Relaxed structures from a DFT study of an adlayer of atomic N on Al/Cu-terminated η2-CuAl(001) (axes b < c < a)

They can include metastable forms and reference structures, such as a clean host or a free molecule. Learned potentials proposed many of the starting structures, and made any amorphous part.

A slab (Al60Cu55N13), relaxed in rev-vdW-DF2 with the first 80 atoms held:
128
Lattice="11.861 0 0 -5.7262 10.3872 0 0 0 25" pbc="T T F"
Al 3.222 1.439 6
Cu 5.719 1.651 6.026
Al -0.295 3.516 6
Cu 2.202 3.728 6.026
Al 8.048 5.594 6
Cu -1.315 5.806 6.026
Al 4.531 7.671 6
Cu 7.028 7.883 6.026
Al 1.013 9.749 6
Cu 3.511 9.961 6.026
Al 8.217 1.863 6.053
Al 4.699 3.94 6.053
Al 1.182 6.018 6.053
Al -2.335 8.095 6.053
Al 6.008 10.173 6.053
Cu 1.074 1.818 7.314
Cu 9.417 3.895 7.314
Cu 5.9 5.973 7.314
Cu 2.382 8.05 7.314
Cu -1.135 10.128 7.314
Cu 10.333 1.429 7.399
Cu 6.815 3.507 7.399
Cu 3.298 5.584 7.399
Cu -0.219 7.662 7.399
Cu -3.737 9.739 7.399
Al 5.745 1.694 8.638
Al 2.228 3.772 8.638
Al -1.29 5.849 8.638
Al 7.054 7.926 8.638
Al 3.536 10.004 8.638
Al 2.954 0.985 8.86
Al -0.563 3.063 8.86
Al 7.78 5.14 8.86
Al 4.263 7.217 8.86
Al 0.745 9.295 8.86
Al 0.163 0.276 9.083
Al 8.507 2.353 9.083
Al 4.989 4.431 9.083
Al 1.472 6.508 9.083
Al -2.046 8.586 9.083
Cu 7.436 0.541 10.321
Cu 3.919 2.618 10.321
Cu 0.401 4.696 10.321
Cu -3.116 6.773 10.321
Cu 5.227 8.851 10.321
Cu 4.834 0.152 10.406
Cu 1.317 2.229 10.406
Cu -2.201 4.307 10.406
Cu 6.143 6.384 10.406
Cu 2.625 8.462 10.406
Al 9.552 0.107 11.668
Cu 0.189 0.319 11.694
Al 2.686 0.531 11.72
Al 6.035 2.185 11.668
Cu 8.532 2.397 11.694
Al -0.832 2.608 11.72
Al 2.517 4.262 11.668
Cu 5.015 4.474 11.694
Al 7.512 4.686 11.72
Al -1 6.34 11.668
Cu 1.497 6.551 11.694
Al 3.995 6.763 11.72
Al -4.518 8.417 11.668
Cu -2.02 8.629 11.694
Al 0.477 8.841 11.72
Cu 7.404 0.486 12.982
Cu 3.886 2.564 12.982
Cu 0.369 4.641 12.982
Cu -3.148 6.718 12.982
Cu 5.195 8.796 12.982
Cu 4.802 0.097 13.067
Cu 1.284 2.175 13.067
Cu -2.233 4.252 13.067
Cu 6.111 6.33 13.067
Cu 2.593 8.407 13.067
Al 0.214 0.362 14.305
Al 8.557 2.44 14.305
Al 5.04 4.517 14.305
Al 1.523 6.595 14.305
Al -1.995 8.672 14.305
Al 5.756 1.68 14.554
Al 2.209 3.775 14.555
Al -1.258 5.836 14.564
Al 7.038 7.901 14.648
Al 3.509 10.026 14.565
Al 2.971 1.015 14.729
Al 7.839 5.162 14.699
Al 4.253 7.28 14.699
Al -0.545 3.087 14.819
Al 0.758 9.323 14.819
Cu 4.147 3.005 15.947
Cu 6.718 3.374 15.883
Cu 3.229 5.435 15.884
Cu 7.638 0.915 16.031
Cu 0.632 5.055 16.032
Cu -3.805 9.623 15.962
Cu 10.319 1.21 16.054
Cu -2.927 7.047 16.088
Cu -0.405 7.544 16.055
Cu 5.375 9.149 16.088
Cu 7.524 5.342 17.153
Cu 4.562 7.092 17.153
Cu 3.101 1.236 17.259
Cu -0.424 2.968 17.478
Cu 0.594 9.37 17.48
N -1.653 7.282 17.721
Al 6.976 7.796 17.687
N 4.966 10.378 17.721
N 4.777 0.095 17.924
N 1.294 2.153 17.924
N 6.684 3.581 17.925
N 3.425 5.505 17.925
Al 0.605 0.448 18.013
Al 5.725 1.772 17.986
Al 8.388 2.884 18.036
N 4.116 2.953 18.028
Al 2.305 3.792 17.986
N -2.004 3.929 18.043
Al -1.111 5.527 18.014
Al 1.993 6.661 18.037
N 2.199 8.451 18.045
Al -2.11 9.056 18.013
Al 3.167 10.005 18.015
N 7.764 1.119 18.087
Al 5.121 4.655 18.108
N 0.748 5.264 18.088
N 6.1 6.312 18.205
N -3.978 9.332 18.192

A slab (Al60Cu55N13), relaxed in rev-vdW-DF2 with the first 80 atoms held:
128
Lattice="11.861 0 0 -5.7262 10.3872 0 0 0 25" pbc="T T F"
Al 3.222 1.439 6
Cu 5.719 1.651 6.026
Al -0.295 3.516 6
Cu 2.202 3.728 6.026
Al 8.048 5.594 6
Cu -1.315 5.806 6.026
Al 4.531 7.671 6
Cu 7.028 7.883 6.026
Al 1.013 9.749 6
Cu 3.511 9.961 6.026
Al 8.217 1.863 6.053
Al 4.699 3.94 6.053
Al 1.182 6.018 6.053
Al -2.335 8.095 6.053
Al 6.008 10.173 6.053
Cu 1.074 1.818 7.314
Cu 9.417 3.895 7.314
Cu 5.9 5.973 7.314
Cu 2.382 8.05 7.314
Cu -1.135 10.128 7.314
Cu 10.333 1.429 7.399
Cu 6.815 3.507 7.399
Cu 3.298 5.584 7.399
Cu -0.219 7.662 7.399
Cu -3.737 9.739 7.399
Al 5.745 1.694 8.638
Al 2.228 3.772 8.638
Al -1.29 5.849 8.638
Al 7.054 7.926 8.638
Al 3.536 10.004 8.638
Al 2.954 0.985 8.86
Al -0.563 3.063 8.86
Al 7.78 5.14 8.86
Al 4.263 7.217 8.86
Al 0.745 9.295 8.86
Al 0.163 0.276 9.083
Al 8.507 2.353 9.083
Al 4.989 4.431 9.083
Al 1.472 6.508 9.083
Al -2.046 8.586 9.083
Cu 7.436 0.541 10.321
Cu 3.919 2.618 10.321
Cu 0.401 4.696 10.321
Cu -3.116 6.773 10.321
Cu 5.227 8.851 10.321
Cu 4.834 0.152 10.406
Cu 1.317 2.229 10.406
Cu -2.201 4.307 10.406
Cu 6.143 6.384 10.406
Cu 2.625 8.462 10.406
Al 9.552 0.107 11.668
Cu 0.189 0.319 11.694
Al 2.686 0.531 11.72
Al 6.035 2.185 11.668
Cu 8.532 2.397 11.694
Al -0.832 2.608 11.72
Al 2.517 4.262 11.668
Cu 5.015 4.474 11.694
Al 7.512 4.686 11.72
Al -1 6.34 11.668
Cu 1.497 6.551 11.694
Al 3.995 6.763 11.72
Al -4.518 8.417 11.668
Cu -2.02 8.629 11.694
Al 0.477 8.841 11.72
Cu 7.404 0.486 12.982
Cu 3.886 2.564 12.982
Cu 0.369 4.641 12.982
Cu -3.148 6.718 12.982
Cu 5.195 8.796 12.982
Cu 4.802 0.097 13.067
Cu 1.284 2.175 13.067
Cu -2.233 4.252 13.067
Cu 6.111 6.33 13.067
Cu 2.593 8.407 13.067
Al 0.214 0.362 14.305
Al 8.557 2.44 14.305
Al 5.04 4.517 14.305
Al 1.523 6.595 14.305
Al -1.995 8.672 14.305
Al -1.308 5.894 14.507
Al 3.648 10.113 14.492
Al 5.735 1.708 14.601
Al 2.301 3.785 14.562
Al 0.728 9.271 14.6
Al -0.456 3.041 14.671
Al 6.827 7.909 14.704
Al 3.011 1.018 14.822
Al 7.678 5.241 14.766
Al 3.896 7.574 15.337
Cu 7.682 0.773 15.923
Cu 0.57 4.93 15.896
Cu -0.375 7.499 15.898
Cu 10.171 1.484 16.032
Cu -2.284 4.167 16.014
Cu -3 7.135 16.018
Cu -3.794 9.606 16.019
Cu 4.188 2.865 16.145
Cu 6.902 3.253 16.059
Cu 3.414 5.295 16.121
Cu 5.447 9.438 16.13
N 3.047 7.126 16.968
Cu 0.774 9.28 16.983
Cu 3.08 0.991 17.655
N 3.874 4.037 17.744
Al 1.416 6.775 17.663
N -3.306 8.421 17.651
N 7.64 0.092 17.939
Cu 7.967 5.686 17.925
Al 2.091 3.582 17.959
N 0.926 5.005 17.991
Al -0.834 5.553 18.043
N -0.361 7.405 18.044
Cu 4.383 7.91 18.005
Al -1.57 8.841 17.996
N 4.724 0.176 18.086
Al -0.04 0.986 18.104
Al 6.205 1.234 18.12
N 1.498 1.88 18.095
N -2.355 4.614 18.077
Al 5.608 4.557 18.096
Al 6.837 8.033 18.086
Al 3.702 10.265 18.058
N 10.075 1.617 18.163
Al 8.764 2.947 18.159
N 6.824 3.024 18.201
N 6.177 6.319 18.227
N 5.589 9.485 18.31

A slab (Al60Cu55N14), relaxed in rev-vdW-DF2 with the first 80 atoms held:
129
Lattice="11.861 0 0 -5.7262 10.3872 0 0 0 25" pbc="T T F"
Al 3.222 1.439 6
Cu 5.719 1.651 6.026
Al -0.295 3.516 6
Cu 2.202 3.728 6.026
Al 8.048 5.594 6
Cu -1.315 5.806 6.026
Al 4.531 7.671 6
Cu 7.028 7.883 6.026
Al 1.013 9.749 6
Cu 3.511 9.961 6.026
Al 8.217 1.863 6.053
Al 4.699 3.94 6.053
Al 1.182 6.018 6.053
Al -2.335 8.095 6.053
Al 6.008 10.173 6.053
Cu 1.074 1.818 7.314
Cu 9.417 3.895 7.314
Cu 5.9 5.973 7.314
Cu 2.382 8.05 7.314
Cu -1.135 10.128 7.314
Cu 10.333 1.429 7.399
Cu 6.815 3.507 7.399
Cu 3.298 5.584 7.399
Cu -0.219 7.662 7.399
Cu -3.737 9.739 7.399
Al 5.745 1.694 8.638
Al 2.228 3.772 8.638
Al -1.29 5.849 8.638
Al 7.054 7.926 8.638
Al 3.536 10.004 8.638
Al 2.954 0.985 8.86
Al -0.563 3.063 8.86
Al 7.78 5.14 8.86
Al 4.263 7.217 8.86
Al 0.745 9.295 8.86
Al 0.163 0.276 9.083
Al 8.507 2.353 9.083
Al 4.989 4.431 9.083
Al 1.472 6.508 9.083
Al -2.046 8.586 9.083
Cu 7.436 0.541 10.321
Cu 3.919 2.618 10.321
Cu 0.401 4.696 10.321
Cu -3.116 6.773 10.321
Cu 5.227 8.851 10.321
Cu 4.834 0.152 10.406
Cu 1.317 2.229 10.406
Cu -2.201 4.307 10.406
Cu 6.143 6.384 10.406
Cu 2.625 8.462 10.406
Al 9.552 0.107 11.668
Cu 0.189 0.319 11.694
Al 2.686 0.531 11.72
Al 6.035 2.185 11.668
Cu 8.532 2.397 11.694
Al -0.832 2.608 11.72
Al 2.517 4.262 11.668
Cu 5.015 4.474 11.694
Al 7.512 4.686 11.72
Al -1 6.34 11.668
Cu 1.497 6.551 11.694
Al 3.995 6.763 11.72
Al -4.518 8.417 11.668
Cu -2.02 8.629 11.694
Al 0.477 8.841 11.72
Cu 7.404 0.486 12.982
Cu 3.886 2.564 12.982
Cu 0.369 4.641 12.982
Cu -3.148 6.718 12.982
Cu 5.195 8.796 12.982
Cu 4.802 0.097 13.067
Cu 1.284 2.175 13.067
Cu -2.233 4.252 13.067
Cu 6.111 6.33 13.067
Cu 2.593 8.407 13.067
Al 0.214 0.362 14.305
Al 8.557 2.44 14.305
Al 5.04 4.517 14.305
Al 1.523 6.595 14.305
Al -1.995 8.672 14.305
Al -1.191 6.001 14.373
Al 7.036 7.958 14.526
Al 2.864 1.113 14.619
Al 2.123 3.75 14.611
Al 7.786 5.114 14.618
Al 3.639 10.039 14.578
Al 5.731 1.622 14.739
Al 4.192 7.348 14.839
Al 0.835 9.334 14.849
Cu -3.741 9.602 15.825
Cu 4.064 2.948 16.041
Cu 3.147 5.432 15.994
Cu 10.287 1.31 16.105
Cu 6.848 3.348 16.06
N -1.481 5.555 16.121
Cu 6.019 6.048 16.067
Cu -3.195 7.071 16.078
Cu -0.325 7.611 16.073
Cu 5.541 9.218 16.097
Cu 7.764 0.787 16.163
Cu 0.6 5.098 16.168
Al -1.955 3.777 16.266
Cu 4.181 0.312 16.437
N -3.071 9.995 17.595
N 1.913 5.239 17.694
Cu 4.068 7.029 17.682
N 9.101 0.936 17.82
Cu 1.197 9.508 17.78
Al 1.045 0.352 18.021
Al 2.274 3.454 18.031
Al -1.852 5.918 18.01
N 5.73 6.157 18.102
Al 1.375 6.941 18.128
Al 3.995 9.619 18.12
Al 5.304 1.725 18.205
N 6.742 2.947 18.215
Cu -0.54 3.01 18.176
N 4.081 3.151 18.194
N -2.177 4.011 18.192
Al 5.518 4.356 18.158
N -3.159 7.265 18.189
N -0.457 7.262 18.179
Al 6.878 7.621 18.159
N 2.674 8.288 18.187
Al -1.773 8.729 18.168
N 5.901 9.31 18.215
N -0.484 10.28 18.161
N 1.047 2.138 18.273
Al 8.517 2.597 18.313

A slab (Al60Cu55N14), relaxed in rev-vdW-DF2 with the first 80 atoms held:
129
Lattice="11.861 0 0 -5.7262 10.3872 0 0 0 25" pbc="T T F"
Al 3.222 1.439 6
Cu 5.719 1.651 6.026
Al -0.295 3.516 6
Cu 2.202 3.728 6.026
Al 8.048 5.594 6
Cu -1.315 5.806 6.026
Al 4.531 7.671 6
Cu 7.028 7.883 6.026
Al 1.013 9.749 6
Cu 3.511 9.961 6.026
Al 8.217 1.863 6.053
Al 4.699 3.94 6.053
Al 1.182 6.018 6.053
Al -2.335 8.095 6.053
Al 6.008 10.173 6.053
Cu 1.074 1.818 7.314
Cu 9.417 3.895 7.314
Cu 5.9 5.973 7.314
Cu 2.382 8.05 7.314
Cu -1.135 10.128 7.314
Cu 10.333 1.429 7.399
Cu 6.815 3.507 7.399
Cu 3.298 5.584 7.399
Cu -0.219 7.662 7.399
Cu -3.737 9.739 7.399
Al 5.745 1.694 8.638
Al 2.228 3.772 8.638
Al -1.29 5.849 8.638
Al 7.054 7.926 8.638
Al 3.536 10.004 8.638
Al 2.954 0.985 8.86
Al -0.563 3.063 8.86
Al 7.78 5.14 8.86
Al 4.263 7.217 8.86
Al 0.745 9.295 8.86
Al 0.163 0.276 9.083
Al 8.507 2.353 9.083
Al 4.989 4.431 9.083
Al 1.472 6.508 9.083
Al -2.046 8.586 9.083
Cu 7.436 0.541 10.321
Cu 3.919 2.618 10.321
Cu 0.401 4.696 10.321
Cu -3.116 6.773 10.321
Cu 5.227 8.851 10.321
Cu 4.834 0.152 10.406
Cu 1.317 2.229 10.406
Cu -2.201 4.307 10.406
Cu 6.143 6.384 10.406
Cu 2.625 8.462 10.406
Al 9.552 0.107 11.668
Cu 0.189 0.319 11.694
Al 2.686 0.531 11.72
Al 6.035 2.185 11.668
Cu 8.532 2.397 11.694
Al -0.832 2.608 11.72
Al 2.517 4.262 11.668
Cu 5.015 4.474 11.694
Al 7.512 4.686 11.72
Al -1 6.34 11.668
Cu 1.497 6.551 11.694
Al 3.995 6.763 11.72
Al -4.518 8.417 11.668
Cu -2.02 8.629 11.694
Al 0.477 8.841 11.72
Cu 7.404 0.486 12.982
Cu 3.886 2.564 12.982
Cu 0.369 4.641 12.982
Cu -3.148 6.718 12.982
Cu 5.195 8.796 12.982
Cu 4.802 0.097 13.067
Cu 1.284 2.175 13.067
Cu -2.233 4.252 13.067
Cu 6.111 6.33 13.067
Cu 2.593 8.407 13.067
Al 0.214 0.362 14.305
Al 8.557 2.44 14.305
Al 5.04 4.517 14.305
Al 1.523 6.595 14.305
Al -1.995 8.672 14.305
Al 5.67 1.709 14.618
Al 2.233 3.794 14.567
Al -1.3 5.888 14.564
Al 7.095 7.89 14.568
Al 2.879 1.121 14.656
Al -0.591 3.049 14.698
Al 4.319 7.243 14.719
Al 3.524 9.968 14.705
Al 7.826 5.175 14.791
Al 0.765 9.371 14.815
Cu -3.708 9.578 15.813
Cu 10.281 1.269 16.04
Cu 6.715 3.417 15.983
Cu 0.512 4.931 15.959
Cu 3.099 5.522 15.966
Cu -0.192 7.48 15.999
Cu 7.578 0.931 16.137
Cu 4.039 2.987 16.096
Cu -2.884 7.076 16.111
Cu 5.615 9.195 16.055
Cu 4.38 0.273 16.346
Cu 4.356 7.399 17.168
Cu 7.801 5.16 17.476
N -2.871 10.003 17.502
N 7.043 2.346 17.623
N 0.329 4.628 17.882
Al 1.288 0.418 18.009
N 10.052 1.354 18.049
Cu -0.59 2.985 18.004
Al 2.114 3.798 18.044
N 2.918 5.663 18.029
N 6.114 6.148 18.024
N -0.048 7.399 18.022
Cu 1.4 9.733 17.975
Al 5.356 1.815 18.125
Al 8.755 2.647 18.053
N -2.317 4.268 18.113
Al 4.686 5.011 18.115
Al -1.241 5.817 18.064
Al 1.842 7.196 18.094
Al 7.179 7.67 18.129
Al -1.506 8.769 18.104
N 1.16 2.206 18.172
N 4.127 3.226 18.158
N -2.788 7.264 18.156
N 2.995 8.692 18.187
N 6.228 9.341 18.248
Al 4.417 9.893 18.245
N -0.369 10.349 18.191

A slab (Al60Cu55N14), relaxed in rev-vdW-DF2 with the first 80 atoms held:
129
Lattice="11.861 0 0 -5.7262 10.3872 0 0 0 25" pbc="T T F"
Al 3.222 1.439 6
Cu 5.719 1.651 6.026
Al -0.295 3.516 6
Cu 2.202 3.728 6.026
Al 8.048 5.594 6
Cu -1.315 5.806 6.026
Al 4.531 7.671 6
Cu 7.028 7.883 6.026
Al 1.013 9.749 6
Cu 3.511 9.961 6.026
Al 8.217 1.863 6.053
Al 4.699 3.94 6.053
Al 1.182 6.018 6.053
Al -2.335 8.095 6.053
Al 6.008 10.173 6.053
Cu 1.074 1.818 7.314
Cu 9.417 3.895 7.314
Cu 5.9 5.973 7.314
Cu 2.382 8.05 7.314
Cu -1.135 10.128 7.314
Cu 10.333 1.429 7.399
Cu 6.815 3.507 7.399
Cu 3.298 5.584 7.399
Cu -0.219 7.662 7.399
Cu -3.737 9.739 7.399
Al 5.745 1.694 8.638
Al 2.228 3.772 8.638
Al -1.29 5.849 8.638
Al 7.054 7.926 8.638
Al 3.536 10.004 8.638
Al 2.954 0.985 8.86
Al -0.563 3.063 8.86
Al 7.78 5.14 8.86
Al 4.263 7.217 8.86
Al 0.745 9.295 8.86
Al 0.163 0.276 9.083
Al 8.507 2.353 9.083
Al 4.989 4.431 9.083
Al 1.472 6.508 9.083
Al -2.046 8.586 9.083
Cu 7.436 0.541 10.321
Cu 3.919 2.618 10.321
Cu 0.401 4.696 10.321
Cu -3.116 6.773 10.321
Cu 5.227 8.851 10.321
Cu 4.834 0.152 10.406
Cu 1.317 2.229 10.406
Cu -2.201 4.307 10.406
Cu 6.143 6.384 10.406
Cu 2.625 8.462 10.406
Al 9.552 0.107 11.668
Cu 0.189 0.319 11.694
Al 2.686 0.531 11.72
Al 6.035 2.185 11.668
Cu 8.532 2.397 11.694
Al -0.832 2.608 11.72
Al 2.517 4.262 11.668
Cu 5.015 4.474 11.694
Al 7.512 4.686 11.72
Al -1 6.34 11.668
Cu 1.497 6.551 11.694
Al 3.995 6.763 11.72
Al -4.518 8.417 11.668
Cu -2.02 8.629 11.694
Al 0.477 8.841 11.72
Cu 7.404 0.486 12.982
Cu 3.886 2.564 12.982
Cu 0.369 4.641 12.982
Cu -3.148 6.718 12.982
Cu 5.195 8.796 12.982
Cu 4.802 0.097 13.067
Cu 1.284 2.175 13.067
Cu -2.233 4.252 13.067
Cu 6.111 6.33 13.067
Cu 2.593 8.407 13.067
Al 0.214 0.362 14.305
Al 8.557 2.44 14.305
Al 5.04 4.517 14.305
Al 1.523 6.595 14.305
Al -1.995 8.672 14.305
Al -1.358 5.925 14.547
Al 7.098 7.948 14.544
Al 5.725 1.714 14.574
Al -0.608 3.041 14.642
Al 2.234 3.721 14.625
Al 3.549 9.937 14.616
Al 3.021 1.061 14.745
Al 4.303 7.203 14.729
Al 7.791 5.185 14.826
Al 0.76 9.332 14.764
Cu 10.293 1.192 15.941
Cu 0.481 5.005 15.879
Cu -3.735 9.668 15.93
Cu 7.657 0.814 16.006
Cu 6.822 3.32 16.025
Cu 3.045 5.484 16.011
Cu -0.308 7.531 15.998
Cu 5.57 9.153 16.018
Cu 4.151 3.025 16.079
Cu -2.982 7.138 16.075
Cu -0.346 2.898 17.116
Cu 4.262 7.363 17.189
Cu 0.873 9.495 17.453
N 7.422 2.05 17.55
Cu 7.423 5.158 17.606
N -0.026 4.748 17.765
N -3.395 10.154 17.799
N 10.355 1.293 18.029
Cu 3.238 1.409 17.992
Al 9.069 2.689 17.974
Al -1.539 5.92 17.998
N 5.824 6.165 18.009
N -0.251 7.524 18.023
N 2.688 8.639 17.977
Al -1.859 8.954 18.047
Al 0.609 0.552 18.09
Al 5.741 1.717 18.057
N 4.468 3.042 18.101
N 9.105 4.489 18.069
Al 1.633 7.101 18.076
N -3.021 7.41 18.085
Al 6.94 7.678 18.093
Al 4.091 9.841 18.05
N 4.947 0.1 18.15
N 1.457 2.225 18.231
Al 1.604 4.046 18.192
Al 4.506 4.895 18.169
N 2.737 5.524 18.233
N 5.866 9.22 18.17

A slab (Al60Cu55N15), relaxed in rev-vdW-DF2 with the first 80 atoms held:
130
Lattice="11.861 0 0 -5.7262 10.3872 0 0 0 25" pbc="T T F"
Al 3.222 1.439 6
Cu 5.719 1.651 6.026
Al -0.295 3.516 6
Cu 2.202 3.728 6.026
Al 8.048 5.594 6
Cu -1.315 5.806 6.026
Al 4.531 7.671 6
Cu 7.028 7.883 6.026
Al 1.013 9.749 6
Cu 3.511 9.961 6.026
Al 8.217 1.863 6.053
Al 4.699 3.94 6.053
Al 1.182 6.018 6.053
Al -2.335 8.095 6.053
Al 6.008 10.173 6.053
Cu 1.074 1.818 7.314
Cu 9.417 3.895 7.314
Cu 5.9 5.973 7.314
Cu 2.382 8.05 7.314
Cu -1.135 10.128 7.314
Cu 10.333 1.429 7.399
Cu 6.815 3.507 7.399
Cu 3.298 5.584 7.399
Cu -0.219 7.662 7.399
Cu -3.737 9.739 7.399
Al 5.745 1.694 8.638
Al 2.228 3.772 8.638
Al -1.29 5.849 8.638
Al 7.054 7.926 8.638
Al 3.536 10.004 8.638
Al 2.954 0.985 8.86
Al -0.563 3.063 8.86
Al 7.78 5.14 8.86
Al 4.263 7.217 8.86
Al 0.745 9.295 8.86
Al 0.163 0.276 9.083
Al 8.507 2.353 9.083
Al 4.989 4.431 9.083
Al 1.472 6.508 9.083
Al -2.046 8.586 9.083
Cu 7.436 0.541 10.321
Cu 3.919 2.618 10.321
Cu 0.401 4.696 10.321
Cu -3.116 6.773 10.321
Cu 5.227 8.851 10.321
Cu 4.834 0.152 10.406
Cu 1.317 2.229 10.406
Cu -2.201 4.307 10.406
Cu 6.143 6.384 10.406
Cu 2.625 8.462 10.406
Al 9.552 0.107 11.668
Cu 0.189 0.319 11.694
Al 2.686 0.531 11.72
Al 6.035 2.185 11.668
Cu 8.532 2.397 11.694
Al -0.832 2.608 11.72
Al 2.517 4.262 11.668
Cu 5.015 4.474 11.694
Al 7.512 4.686 11.72
Al -1 6.34 11.668
Cu 1.497 6.551 11.694
Al 3.995 6.763 11.72
Al -4.518 8.417 11.668
Cu -2.02 8.629 11.694
Al 0.477 8.841 11.72
Cu 7.404 0.486 12.982
Cu 3.886 2.564 12.982
Cu 0.369 4.641 12.982
Cu -3.148 6.718 12.982
Cu 5.195 8.796 12.982
Cu 4.802 0.097 13.067
Cu 1.284 2.175 13.067
Cu -2.233 4.252 13.067
Cu 6.111 6.33 13.067
Cu 2.593 8.407 13.067
Al 0.214 0.362 14.305
Al 8.557 2.44 14.305
Al 5.04 4.517 14.305
Al 1.523 6.595 14.305
Al -1.995 8.672 14.305
Al 2.232 3.894 14.5
Al -1.261 5.912 14.55
Al 4.223 7.275 14.649
Al 7.113 7.945 14.566
Al 3.594 10.029 14.591
Al 3.05 0.977 14.714
Al 5.719 1.677 14.658
Al -0.634 3.122 14.699
Al 7.897 5.111 14.741
Al 0.78 9.334 14.708
Cu 7.681 0.817 15.998
Cu 1.268 2.125 15.998
Cu 3.946 2.995 16.02
Cu 6.704 3.382 16.011
Cu 3.163 5.572 15.978
Cu 6.003 6.081 16.013
Cu -0.265 7.584 15.984
Cu 5.418 9.046 16.033
Cu -3.771 9.629 16.007
Cu 10.467 1.234 16.113
Cu 0.477 5.02 16.081
Cu -2.907 7.028 16.052
N 8.104 0.66 17.897
N 2.743 5.802 17.894
N -0.067 7.999 17.889
N 1.246 2.369 17.994
N 0.093 4.815 18.01
N 5.888 6.222 18.013
N -2.785 7.001 18.046
Cu 4.181 7.203 18.048
Al 7.147 7.745 18.038
N 5.366 8.682 17.974
N -3.748 9.477 18.027
Cu 1.009 9.638 18.029
Al 0.866 0.572 18.125
N 10.904 0.957 18.078
Al 5.045 1.829 18.091
Cu -0.586 2.927 18.118
N 6.498 3.052 18.062
N 3.877 3.302 18.07
Al 2.113 4.015 18.063
Al 5.345 4.476 18.107
Al -1.761 5.387 18.084
Al -1.855 8.837 18.061
N 4.937 0.032 18.181
Al 8.204 2.485 18.159
Al 1.512 7.112 18.197
Al 3.879 9.931 18.213
N 9.531 3.671 18.271
N 2.687 8.492 18.537

A slab (Al60Cu55N15), relaxed in rev-vdW-DF2 with the first 80 atoms held:
130
Lattice="11.861 0 0 -5.7262 10.3872 0 0 0 25" pbc="T T F"
Al 3.222 1.439 6
Cu 5.719 1.651 6.026
Al -0.295 3.516 6
Cu 2.202 3.728 6.026
Al 8.048 5.594 6
Cu -1.315 5.806 6.026
Al 4.531 7.671 6
Cu 7.028 7.883 6.026
Al 1.013 9.749 6
Cu 3.511 9.961 6.026
Al 8.217 1.863 6.053
Al 4.699 3.94 6.053
Al 1.182 6.018 6.053
Al -2.335 8.095 6.053
Al 6.008 10.173 6.053
Cu 1.074 1.818 7.314
Cu 9.417 3.895 7.314
Cu 5.9 5.973 7.314
Cu 2.382 8.05 7.314
Cu -1.135 10.128 7.314
Cu 10.333 1.429 7.399
Cu 6.815 3.507 7.399
Cu 3.298 5.584 7.399
Cu -0.219 7.662 7.399
Cu -3.737 9.739 7.399
Al 5.745 1.694 8.638
Al 2.228 3.772 8.638
Al -1.29 5.849 8.638
Al 7.054 7.926 8.638
Al 3.536 10.004 8.638
Al 2.954 0.985 8.86
Al -0.563 3.063 8.86
Al 7.78 5.14 8.86
Al 4.263 7.217 8.86
Al 0.745 9.295 8.86
Al 0.163 0.276 9.083
Al 8.507 2.353 9.083
Al 4.989 4.431 9.083
Al 1.472 6.508 9.083
Al -2.046 8.586 9.083
Cu 7.436 0.541 10.321
Cu 3.919 2.618 10.321
Cu 0.401 4.696 10.321
Cu -3.116 6.773 10.321
Cu 5.227 8.851 10.321
Cu 4.834 0.152 10.406
Cu 1.317 2.229 10.406
Cu -2.201 4.307 10.406
Cu 6.143 6.384 10.406
Cu 2.625 8.462 10.406
Al 9.552 0.107 11.668
Cu 0.189 0.319 11.694
Al 2.686 0.531 11.72
Al 6.035 2.185 11.668
Cu 8.532 2.397 11.694
Al -0.832 2.608 11.72
Al 2.517 4.262 11.668
Cu 5.015 4.474 11.694
Al 7.512 4.686 11.72
Al -1 6.34 11.668
Cu 1.497 6.551 11.694
Al 3.995 6.763 11.72
Al -4.518 8.417 11.668
Cu -2.02 8.629 11.694
Al 0.477 8.841 11.72
Cu 7.404 0.486 12.982
Cu 3.886 2.564 12.982
Cu 0.369 4.641 12.982
Cu -3.148 6.718 12.982
Cu 5.195 8.796 12.982
Cu 4.802 0.097 13.067
Cu 1.284 2.175 13.067
Cu -2.233 4.252 13.067
Cu 6.111 6.33 13.067
Cu 2.593 8.407 13.067
Al 0.214 0.362 14.305
Al 8.557 2.44 14.305
Al 5.04 4.517 14.305
Al 1.523 6.595 14.305
Al -1.995 8.672 14.305
Al 5.733 1.674 14.598
Al 2.216 3.751 14.598
Al -1.302 5.829 14.598
Al 7.042 7.906 14.598
Al 3.524 9.984 14.598
Al 2.963 1.001 14.702
Al -0.554 3.078 14.702
Al 7.79 5.156 14.702
Al 4.272 7.233 14.702
Al 0.755 9.311 14.702
Cu 7.604 0.825 15.998
Cu 10.261 1.308 15.954
Cu 4.087 2.903 15.998
Cu 6.744 3.386 15.954
Cu 0.569 4.98 15.998
Cu 3.226 5.463 15.954
Cu -2.949 7.058 15.998
Cu -0.291 7.541 15.954
Cu 5.395 9.135 15.998
Cu -3.808 9.618 15.954
Al 0.297 0.503 17.991
N 7.59 0.802 18.02
N 10.318 1.404 17.96
Al 5.744 1.692 18.002
Al 8.64 2.58 17.991
N 4.073 2.879 18.02
N 6.801 3.482 17.96
Al 2.226 3.769 18.002
Al 5.123 4.658 17.992
N 0.555 4.957 18.02
N 3.283 5.559 17.96
Al -1.291 5.847 18.002
Al 1.606 6.735 17.992
N -2.962 7.035 18.02
N -0.234 7.637 17.96
Al 7.052 7.924 18.003
Al -1.912 8.812 17.991
N 5.381 9.111 18.02
N -3.752 9.715 17.961
Al 3.535 10.002 18.002
N 4.777 0.056 18.14
Cu 3.02 1.098 18.098
N 1.26 2.134 18.14
Cu -0.497 3.175 18.097
N -2.257 4.211 18.14
Cu 7.847 5.253 18.096
N 6.086 6.289 18.14
Cu 4.329 7.33 18.097
N 2.569 8.367 18.14
Cu 0.812 9.408 18.097
